{"formula": "MgO(111) pre-hydroxylated to 13.1 bridging OH per nm², with 6.6 HCl per nm² subsequently adsorbed", "case": "simulation cell with a 0.92 nm² cross-section parallel to the surface", "xc": "r2SCAN+rVV10", "remark": "a rebuilt layer, which a real surface needn't reach; from a provisional projection", "mean H-O ICOHP (added H bonded to 1 O) [eV]": -9.18, "mean H-O bond order ICOBI (added H bonded to 1 O)": 0.73}
{"formula": "HF/SnO₂(110) (rutile, 7.0 molecules nm⁻² adsorbed on the clean surface)", "case": "simulation cell with a 1.29 nm² cross-section parallel to the surface", "xc": "r2SCAN+rVV10", "remark": "from a provisional projection; sensitive to the slab's thickness", "mean H-O ICOHP (added H bonded to 1 O) [eV]": -9.09, "mean H-O bond order ICOBI (added H bonded to 1 O)": 0.71}
{"formula": "a rearranged form of bare monoclinic HfO2(001), after adsorbing 11.4 HBr per nm²", "case": "1.05 nm² cell", "xc": "r2SCAN+rVV10", "remark": "a rebuilt layer, which a real surface needn't reach; from a provisional projection", "mean H-O ICOHP (added H bonded to 1 O) [eV]": -8.95, "mean H-O bond order ICOBI (added H bonded to 1 O)": 0.73}
{"formula": "initially bare m-ZrO₂(1̄11) after adsorption of 10.5 HBr/nm²", "case": "simulation cell with a 1.33 nm² cross-section parallel to the surface", "xc": "r2SCAN+rVV10", "remark": "a rebuilt layer, which a real surface needn't reach; from a provisional projection", "mean H-O ICOHP (added H bonded to 1 O) [eV]": -8.20, "mean H-O bond order ICOBI (added H bonded to 1 O)": 0.66}